First-principles data

According to r²SCAN+rVV10, O-adsorbed Pd(111) (θ = 22.9 O/nm², initially adsorbate-free surface) (0.79 nm² supercell) (remark: a rebuilt layer, which a real surface needn't reach; its electronic state is in doubt; r2SCAN+rVV10's magnetism here may be an artefact) has a mean Bader charge before the modification (lifted surface Pd bonded to 3 O of the added atoms) of 0.01 e, a mean Bader charge after the modification (lifted surface Pd bonded to 3 O of the added atoms) of 0.73 e, a mean length of the intact back bonds to Pd before the modification (lifted surface Pd bonded to 3 O of the added atoms) of 2.754 Å and a mean length of the intact back bonds to Pd after the modification (lifted surface Pd bonded to 3 O of the added atoms) of 2.934 Å.